DFT results

CsCl-type CaO | r2SCAN+rVV10 | magnetic moment 0.00 μB/atom
Nb3Ni5Sb5 [C2] | DFT (PBE) | magnetic moment 0.00 μB/atom
Bi4NiCoO8 [P-1, triclinic] | r2SCAN+U (remark: the magnetic order is undecided) | magnetic moment 0.00 μB/atom
Sb2S3 [Cm] | HSE06+D3 | magnetic moment 0.00 μB/atom
BaZn2Ge2 [I4/mmm, tetragonal] | r2SCAN+rVV10 | magnetic moment 0.00 μB/atom
As2S [P2_1/m, monoclinic] | r2SCAN+rVV10 | magnetic moment 0.00 μB/atom
Fe3O5 [C2/m, monoclinic] | r2SCAN meta-GGA | magnetic moment 0.00 μB/atom
NiTcO2(OH)2 [Fdd2, orthorhombic] | r2SCAN meta-GGA | magnetic moment 0.00 μB/atom
MoIr3 [Pm-3m, cubic] | r2SCAN meta-GGA | magnetic moment 0.10 μB/atom
RbEuCl3 [Pnma] | DFT (PBE) | magnetic moment 1.40 μB/atom
MnFe3CoB5 [P2_1/m, monoclinic] | r2SCAN meta-GGA | magnetic moment 0.02 μB/atom
Ba6Co5NbO17 [P-42m, tetragonal] | r2SCAN+U | magnetic moment 0.00 μB/atom
Mn2NiPtSb2 [P-4m2, tetragonal] | r2SCAN meta-GGA | magnetic moment 1.38 μB/atom
NaYHg4O4 [C2/c, monoclinic] | r2SCAN meta-GGA | magnetic moment 0.00 μB/atom
HfAl2 [Fd-3m, cubic] | r2SCAN meta-GGA | magnetic moment 0.00 μB/atom
Ac2CoNpO6 [P21/c] | r2SCAN meta-GGA (remark: the magnetic order is undecided) | magnetic moment 0.60 μB/atom
Cs3FeO(AsO4) [Ima2, orthorhombic] | r2SCAN+U | magnetic moment 0.00 μB/atom
WTeO5 [P21] | r2SCAN meta-GGA | magnetic moment 0.00 μB/atom
SrCuScSe3 [Cmcm, orthorhombic] | vdW-DF3-opt2 | magnetic moment 0.00 μB/atom
HfRhPt [P4/nmm, tetragonal] | r2SCAN meta-GGA | magnetic moment 0.00 μB/atom
half-Heusler HfCoSb | DFT (PBE) | magnetic moment 0.00 μB/atom
Rb2CrCl4 [P4_2/mnm, tetragonal] | r2SCAN+rVV10 | magnetic moment 0.00 μB/atom
Ba3Nb2Tc2O12 [Amm2, orthorhombic] | r2SCAN meta-GGA | magnetic moment 0.00 μB/atom
HfClF3 [Fmmm, orthorhombic] | r2SCAN+rVV10 | magnetic moment 0.00 μB/atom